Within r2SCAN+D3(BJ)-ATM, Al substituting for Nb (6-fold site) in Nb3B2 (P4/mbm) (1 in 18) (remark: doubtful: it includes the strain energy of another functional's geometry) is found to have an energy of substitution of 2.46 eV.

I substituting for Se (4-fold site) in CuSe (Cmcm) (1 in 18) was studied in DFT-PBEsol, where its energy of substitution equals 0.25 eV.

A substitutional Fe impurity at the Ni site (Fe<sub>Ni</sub>) in C<sub>2</sub>NiTi<sub>4</sub> (Cmcm) (site fraction 1/6) was studied in DFT (LDA) (remark: doubtful: it includes the strain energy of another functional's geometry), where its energy of substitution equals 0.52 eV.

Within MACE-MPA-0 (machine-learned potential), B at the Zn position in PbZn3S4 (#215) (1/12 substitution) is found to have an energy of substitution of 2.30 eV.

Within MACE-MPA-0 (machine-learned potential), a substitutional B impurity at the Ge site (B<sub>Ge</sub>) (4-fold site) in trigermanium tetranitride (Ge<sub>3</sub>N<sub>4</sub>) (I4<sub>1</sub>/amd) (site fraction 1/12) is found to have an energy of substitution of 0.82 eV.

A substitutional Pb impurity at the Tl site (Pb<sub>Tl</sub>) in CoF<sub>6</sub>MgTl<sub>2</sub> (Fm-3m) (site fraction 1/6) was studied in DFT-r2SCAN (remark: doubtful: the run may have ended in a false, metastable or unconverged electronic or spin state), where its energy of substitution equals -0.45 eV.

A substitutional Pb impurity at the Si site (Pb<sub>Si</sub>) (site 5 of 5) in C<sub>6</sub>Ge<sub>2</sub>Si<sub>5</sub>Sn<sub>3</sub> (P1) (site fraction 1/10) was studied in DFT-r2SCAN (remark: doubtful: the cells may differ in a second way, such as a distortion that only some of them made, so their differences needn't come from the stated change), where its energy of substitution equals 1.15 eV.

Within r2SCAN+rVV10, Ge substituting for As in SrAuAs (P63/mmc) (1 in 8) (remark: doubtful) is found to have an energy of substitution of 0.91 eV.

Within DFT-r2SCAN, Cd substituting for Zn in CaZnF5 (C2/c) (1 in 4) is found to have an energy of substitution of 0.88 eV.

Within DFT-r2SCAN, a substitutional Pb impurity at the Sb site (Pb<sub>Sb</sub>) in silver antimony ditelluride (AgSbTe<sub>2</sub>) (I4<sub>1</sub>/amd) (site fraction 1/8) (remark: doubtful) is found to have an energy of substitution of -0.75 eV.

Within MACE-MPA-0 (machine-learned potential), a substitutional Zn impurity at the Pd site (Zn<sub>Pd</sub>) (site 1 of 2) in Au<sub>12</sub>InPd<sub>3</sub> (P4/mmm) (site fraction 1/6) is found to have an energy of substitution of -0.24 eV.

A substitutional Ti impurity at the Y site (Ti<sub>Y</sub>) (8-fold site) in GaPd<sub>2</sub>Y<sub>3</sub> (P4/mmm) (site fraction 1/12) was studied in PET-OMAD-S (machine-learned potential), where its energy of substitution equals 1.22 eV.

A substitutional Mo impurity at the Ti site (Mo<sub>Ti</sub>) in SnTi<sub>2</sub>Zn<sub>5</sub> (Pbam) (site fraction 1/8) was studied in r2SCAN+rVV10, where its energy of substitution equals 0.99 eV.

Within DFT-r2SCAN, a substitutional Te impurity at the P site (Te<sub>P</sub>) in Al<sub>4</sub>N<sub>3</sub>P (P3m1) (site fraction 1/4) is found to have an energy of substitution of 2.47 eV.

Within DFT-r2SCAN, a substitutional Ga impurity at the Mn site (Ga<sub>Mn</sub>) (11-fold site) in GeMn<sub>2</sub> (P6<sub>3</sub>/mmc) (site fraction 1/24) is found to have an energy of substitution of 1.08 eV.

Within DFT-HSE06, a substitutional Au impurity at the Ir site (Au<sub>Ir</sub>) (next to 1 Cr and 11 Ir) in CrIr<sub>8</sub> (I4/mmm) (site fraction 1/24) (remark: doubtful: it includes the strain energy of another functional's geometry) is found to have an energy of substitution of 1.21 eV.

Within PET-OMat-S (machine-learned potential), Ge substituting for As in Zn2Si2P3As (C2) (1 in 4) is found to have an energy of substitution of 1.13 eV.

A substitutional La impurity at the Sr site (La<sub>Sr</sub>) in PPt<sub>3</sub>Sr (C2/m) (site fraction 1/6) was studied in r2SCAN+rVV10+SOC (remark: doubtful: it includes the strain energy of another functional's geometry), where its energy of substitution equals -1.20 eV.

Within DFT (LDA), a substitutional Bi impurity at the Te site (Bi<sub>Te</sub>) (next to 4 Zn) in CdMgTe<sub>4</sub>Zn<sub>2</sub> (P3m1) (site fraction 1/16) (remark: doubtful: it includes the strain energy of another functional's geometry) is found to have an energy of substitution of 1.80 eV.

Within PET-OMat-S (machine-learned potential), a substitutional Bi impurity at the Si site (Bi<sub>Si</sub>) (5-fold site) in IrSi<sub>3</sub>Tb (I4mm) (site fraction 1/15) is found to have an energy of substitution of 1.98 eV.

Y substituting for Sr (9-fold site) in Sr4Nb3O10 (I4/mmm) (1 in 8) was studied in DFT-PBEsol, where its energy of substitution equals 0.84 eV.

Within rev-vdW-DF2, a substitutional Zn impurity at the Cd site (Zn<sub>Cd</sub>) (next to 4 Te) in Cd<sub>3</sub>Hg<sub>2</sub>STe<sub>4</sub> (P1) (site fraction 1/9) (remark: doubtful: it includes the strain energy of another functional's geometry) is found to have an energy of substitution of -0.10 eV.

Within DFT-r2SCAN, a substitutional N impurity at the O site (N<sub>O</sub>) (site 3 of 4) in CaO<sub>7</sub>Ti<sub>2</sub>Zr (C2) (site fraction 1/21) is found to have an energy of substitution of 5.43 eV.

Within SevenNet-0 (machine-learned potential), a substitutional Mg impurity at the Fe site (Mg<sub>Fe</sub>) (site 2 of 4) in Fe<sub>13</sub>Ge<sub>3</sub> (Pm-3m) (site fraction 1/26) is found to have an energy of substitution of 0.40 eV.